When CuPdCa₃ (R3, no. 146) is calculated with r2SCAN, the formation energy is -0.4 eV/atom.
When Al₈Zn₁₅Ag₈CaO₃₂ (I4̄, no. 82) is calculated with r²SCANh, the volume is 12 Å³/atom.
We ran a search for surface states (r²SCAN) on pyrochlore dysprosium stannate (remark: 4f levels left out) and found that its computed reach of empty surface states into the gap is 0.66 eV, its computed reach of filled surface states into the gap is 0.32 eV and its computed part of the gap that surface states fill is 0.98 eV.
When the (130) facet of K₂SiAs₂ (Ibam, no. 72) is calculated with r²SCAN+rVV10, the surface energy is 0.3 J/m2.
When Ti₇Ga₂O₆ (C2/m, no. 12) is calculated with r2SCAN, the formation energy is -2.4 eV/atom.
We ran r2SCAN on Cu₂AgSbSe₄ (I4̄2m, no. 121) and found that its net magnetic moment is 0.0 μB/atom.
We ran r²SCAN+rVV10 on pyrochlore praseodymium stannate and found that its formation energy is -2.8 eV/atom.
We ran r²SCANh on Pt₈SrBa₇Te₈O₄₈ (P312, no. 149) and found that its net magnetic moment is 0.0 μB/atom.
When HgAg₂SiSe₄ (I4̄2m, no. 121) is calculated with the study of doping limits (r²SCAN, against HSE06's band edges), the n-type doping limit below the conduction-band bottom is 0.06 eV, the p-type doping limit above the valence-band top is 0.28 eV and the lower doping limit is 0.06 eV.
We ran r2SCAN on SnAlTi₆ (P6̄m2, no. 187) and found that its density is 5.21 g/cm³, its energy above competing phases is 21 meV/atom, its cohesive energy is 4.67 eV/atom and its states at Fermi level is 0.67 per eV per atom.
We ran RPBE on the (111) facet of AuNi₄Sc (F4̄3m, no. 216) and found that its adsorption energy of H by RPBE is -0.62 eV, its adsorption energy of O by RPBE is -0.42 eV and its adsorption energy of H less that of O by RPBE is -0.20 eV.
We ran r2SCAN on Ni₂GdGe₂ (I4/mmm, no. 139) and found that its density is 8.65 g/cm³, its energy above competing phases is -43 meV/atom, its cohesive energy is 4.91 eV/atom and its states at Fermi level is 0.67 per eV per atom.
When TaNaSiO₅ (C2/c, no. 15) is calculated with r2SCAN, the net magnetic moment is 0.0 μB/atom.
When MoTi₄Te₄ (I4/m, no. 87) is calculated with r2SCAN, the density is 6.40 g/cm³, the energy above competing phases is -8 meV/atom, the cohesive energy is 4.46 eV/atom and the states at Fermi level is 0.23 per eV per atom.
We ran r2SCAN on MnYSi (Pnma, no. 62) and found that its largest atomic moment is 3.65 μB, its magnetisation is 0.00 T, its size of the spin polarisation at Fermi level is 0.00 % and its lead of parallel spins over the best other order is -119 meV per magnetic atom.
We ran r2SCAN on the (130) facet of Be₃Mo₂B₂ (Cmmm, no. 65) and found that its work function is 4.9 eV.
We ran r2SCAN on rubidium metaborate (R3̄c, no. 167) and found that its shear modulus is 12 GPa and its Young's modulus is 33 GPa.
When NbZrP (Pnma, no. 62) is calculated with r2SCAN, the density is 6.97 g/cm³, the energy above competing phases is -86 meV/atom, the cohesive energy is 6.37 eV/atom and the states at Fermi level is 0.45 per eV per atom.
When Fe₁₅ReP₆₄ (C2, no. 5) is calculated with r2SCAN, the shear modulus is 127 GPa and the Young's modulus is 295 GPa.
When InZn₂AgS₄ (I4̄, no. 82) is calculated with r²SCAN+rVV10, the binding energy of a hydrogen-like donor is 30.4 meV, the orbital radius of a hydrogen-like donor is 26.1 Å and the static permittivity that screens a point charge is 9.1.
When the (100) facet of TaZr₅Si₄ (P4/m, no. 83) is calculated with r2SCAN, the work function is 3.5 eV.
When the point defect v(O)[0] in barium orthotitanate (I4/mmm, no. 139) (oxygen-rich environment) is calculated with r2SCAN, the formation energy is 4.9 eV.
We ran r2SCAN on the (010) surface of Mg3SeS2 (Cc) and found that its adsorption energy of whole H2 in r2SCAN is -0.14 eV.
When Sn₂TiO₆ (P4₂/mnm, no. 136) is calculated with HSE06, the formation energy is -2.2 eV/atom.